Calculations on a Zn atom (bonded to 4 O; 3.11 Å from the defect) at interstitial H (charge -1; as a hydroxyl; nearest metals Ga at 2.4 Å, In at 2.5 Å, In at 2.6 Å, Ga at 2.9 Å and In at 3.1 Å) in a-InGaZnO (In:Ga:Zn = 3:1:1) with r²SCAN (remark: not checked against measurements; a learned potential made the glass; it may ionize in a larger cell; metals trap two of the electrons, and in HSE06 such forms are almost never as stable as charge +1; includes a lasting rearrangement of the glass; without the cell's charged background, about 0.2 eV higher per unit of positive charge; with the core hole its sign may differ) yield an initial-state Zn 1s core-level shift (CLS) from the mean Zn binding energy in the defect-free film of 0.27 eV and a Zn 1s BE shift (initial state only, same atom, defective minus pristine) of 0.21 eV.
Calculations on a Zn atom (bonded to 4 O; 2.57 Å from the defect) at interstitial H (charge -1; as a hydroxyl; nearest metals Zn at 2.5 Å, Zn at 2.6 Å, In at 2.7 Å, In at 2.7 Å and In at 2.8 Å) in amorphous In-Zn oxide (In:Zn = 5:1) with r²SCAN (remark: not checked against measurements; a learned potential made the glass; it may ionize in a larger cell; metals trap two of the electrons, and in HSE06 such forms are almost never as stable as charge +1; without the cell's charged background, about 0.2 eV higher per unit of positive charge; with the core hole its sign may differ) yield an initial-state Zn 1s core-level shift (CLS) from the mean Zn binding energy in the defect-free film of -0.13 eV and a Zn 1s BE shift (initial state only, same atom, defective minus pristine) of -0.14 eV.
Calculations on a Zn atom (bonded to 4 O and 1 H; to 4 O without the defect; 1.68 Å from the defect) at interstitial H (charge -1; as H on metal; nearest metals Zn at 1.6 Å, Zn at 1.7 Å, Zn at 2.8 Å, Zn at 3.1 Å and Zn at 3.2 Å) in amorphous indium-zinc oxide (1:3 In:Zn) with r²SCAN (remark: not checked against measurements; a learned potential made the glass; usually not the lowest form at this charge; includes a lasting rearrangement of the glass; without the cell's charged background, about 0.2 eV higher per unit of positive charge; with the core hole its sign may differ) yield an initial-state Zn 1s core-level shift (CLS) from the mean Zn binding energy in the defect-free film of 0.06 eV and a Zn 1s BE shift (initial state only, same atom, defective minus pristine) of -0.11 eV.
Calculations on a Zn atom (bonded to 4 O; 3.25 Å from the defect) at interstitial H (charge -1; as a hydroxyl; nearest metals Zn at 2.4 Å, Ga at 2.4 Å, Zn at 2.4 Å, Zn at 2.7 Å and Ga at 3.1 Å) in amorphous In-Ga-Zn oxide (In:Ga:Zn = 2:1:3) with r²SCAN (remark: not checked against measurements; a learned potential made the glass; it may ionize in a larger cell; metals trap two of the electrons, and in HSE06 such forms are almost never as stable as charge +1; without the cell's charged background, about 0.2 eV higher per unit of positive charge; with the core hole its sign may differ) yield an initial-state Zn 1s core-level shift (CLS) from the mean Zn binding energy in the defect-free film of 0.48 eV and a Zn 1s BE shift (initial state only, same atom, defective minus pristine) of 0.29 eV.
With r²SCAN, we obtain for a Zn atom (bonded to 4 O; 3.54 Å from the defect) at an O vacancy holding one H (charge +1; as H on metal; the missing O was bonded to 1 In and 3 Zn; nearest metals Zn at 2.0 Å, In at 2.2 Å, Zn at 2.3 Å, In at 3.0 Å and Zn at 3.1 Å) in amorphous indium-zinc oxide (1:1 In:Zn) (remark: not checked against measurements; a learned potential made the glass; includes a lasting rearrangement of the glass; without the cell's charged background, about 0.2 eV higher per unit of positive charge; with the core hole its sign may differ) an initial-state Zn 1s core-level shift (CLS) from the mean Zn binding energy in the defect-free film of -0.41 eV and a Zn 1s BE shift (initial state only, same atom, defective minus pristine) of 0.01 eV.
With r²SCAN, we obtain for a Zn atom (bonded to 5 O and 1 H; to 5 O without the defect; 2.25 Å from the defect) at interstitial H (charge -1; as H on metal; nearest metals Zn at 1.6 Å, Zn at 2.2 Å, Zn at 2.7 Å, In at 2.8 Å and Zn at 3.0 Å) in amorphous indium-zinc oxide (2:1 In:Zn) (remark: not checked against measurements; a learned potential made the glass; usually not the lowest form at this charge; includes a lasting rearrangement of the glass; without the cell's charged background, about 0.2 eV higher per unit of positive charge; with the core hole its sign may differ) an initial-state Zn 1s core-level shift (CLS) from the mean Zn binding energy in the defect-free film of -0.15 eV and a Zn 1s BE shift (initial state only, same atom, defective minus pristine) of 0.06 eV.
With r²SCAN, we obtain for a Zn atom (bonded to 4 O; 2.86 Å from the defect) at an O vacancy holding two H (charge 0; as two H on metals; the missing O was bonded to 1 Ga and 3 Zn; nearest metals Ga at 1.6 Å, Zn at 2.1 Å, Zn at 2.2 Å, Zn at 3.0 Å and Zn at 3.5 Å) in amorphous Ga-Zn oxide (Ga:Zn = 1:5) (remark: not checked against measurements; a learned potential made the glass; includes a lasting rearrangement of the glass; with the core hole its sign may differ) an initial-state Zn 1s core-level shift (CLS) from the mean Zn binding energy in the defect-free film of -0.31 eV and a Zn 1s BE shift (initial state only, same atom, defective minus pristine) of -0.16 eV.
With r²SCAN, we obtain for a Zn atom (bonded to 5 O; 2.59 Å from the defect) at an O vacancy with one H 3.5 Å away (charge -1; as H on metal; the missing O was bonded to 3 In and 1 Zn; the metals nearest to the vacant site are In at 1.9 Å, In at 2.2 Å, In at 2.2 Å, In at 2.4 Å and Zn at 2.9 Å) in a-InGaZnO (In:Ga:Zn = 4:2:3) (remark: not checked against measurements; a learned potential made the glass; it may ionize in a larger cell; metals trap two of the electrons, and in HSE06 such forms are almost never as stable as charge +1; without the cell's charged background, about 0.2 eV higher per unit of positive charge; with the core hole its sign may differ) an initial-state Zn 1s core-level shift (CLS) from the mean Zn binding energy in the defect-free film of -0.36 eV and a Zn 1s BE shift (initial state only, same atom, defective minus pristine) of -0.06 eV.